Task: estimate the DFT (r2SCAN) result for Ba4PI5 [Immm, No. 71].
Answer: enthalpy of formation -2.01 eV atom⁻¹

Task: estimate the DFT (LDA) result for AgSbS2 [I4_1/amd, No. 141].
Answer: enthalpy of formation -0.23 eV atom⁻¹
Experiment gives AgSbS2 (phase not stated) a formation enthalpy of -103 kJ/mol (298 K, EMF).

Q: What does evGW0@r2SCAN give for Zn5STe4 [I-4, No. 82]?
A: The calculated energy band gap is 2.58 eV.

Q: What does DFT (PBEsol) give for Ta4Ga3Al [Pmm2]?
A: The density of states N(E) averaged over approximately EF ± 0.2 eV is 0.237 states/eV per atom.

Q: What does PBEsol+DMFT give for CrPt4Cu3 [I4/mmm, No. 139]?
A: The long-time d-shell moment in the paramagnet (maximum over sites) is 3.066 μ_B and the largest unscreened (instantaneous) d-shell local moment is 3.400 μ_B.

Q: What does DFT (PBEsol) give for CoNi6Cu5 [Immm, No. 71]?
A: The density of states N(E) averaged over approximately EF ± 0.4 eV is 1.181 states/eV per atom, the spin polarisation near the Fermi level is -45.68 % and the largest local magnetic moment (spin contribution) is 1.764 μ_B.

Q: What does DFT (LDA) give for CsBi2 [Fd-3m, No. 227] (on the lattice of RbBi2) (remark: doubtful: the k-mesh, or the interpolation on it, may be too coarse)?
A: The density of states N(E) averaged over approximately EF ± 0.2 eV is 0.324 states/eV per atom.

Task: estimate the DFT (PBEsol) result for Sc4C3 [I-43d, No. 220] (-2.4% biaxial strain in the (110) plane).
Answer: energy difference ΔE with respect to the unstrained lattice 12.51 meV atom⁻¹ and mean in-plane stress σ∥ (positive = tensile) -6.591 GPa

Task: estimate the LDA (VWN) result for Co4Cu5 [I4/mmm, No. 139].
Answer: density of states N(E) averaged over approximately EF ± 0.2 eV 0.877 states/eV per atom, spin polarisation near the Fermi level -62.18 % and largest local magnetic moment (spin contribution) 1.533 μ_B

Task: estimate the DFT (r2SCAN) result for Lu9Al3SO2 [P-3m1].
Answer: cell volume per atom 20.7 Å³/atom

Q: What does DFT (LDA) give for KLiNb2O6 [Amm2, No. 38]?
A: The calculated energy band gap is 2.34 eV.

Task: estimate the MACE-MPA-0 (machine-learned potential) result for Ti4CrN5 [I4/mmm].
Answer: cell volume per atom 9.4 Å³/atom

Task: estimate the WC result for NaBaAgSnS4 [I-4, No. 82].
Answer: cell volume per atom 25.0 Å³/atom

Q: What does hybrid DFT (HSE06) give for Hg6S5Se [C222]?
A: The calculated energy band gap is 0.25 eV.

Q: What does SevenNet-l3i5 (machine-learned potential) give for BaAg2Ga3 [P6/mmm, No. 191]?
A: The shear modulus (VRH average) is 6.28 GPa, the VRH Young's modulus is 18.04 GPa, the single-crystal elastic constant C11 is 47.42 GPa, the single-crystal elastic constant C12 is 43.30 GPa, the single-crystal elastic constant C13 is 40.73 GPa and the single-crystal elastic constant C33 is 86.69 GPa.

Task: estimate the hybrid DFT (HSE06) result for CaZrSeO6 [P312, No. 149] (-0.8% biaxial strain in the (11-20) plane).
Answer: length of lattice vector a 5.176 Å, c-axis lattice parameter 4.919 Å, density ρ 4.426 g/cm³, average nearest-neighbour interatomic distance 1.892 Å, distance from oxygen to the closest atom in its first coordination shell 1.791 Å and longest O bond length in the first coordination shell 1.797 Å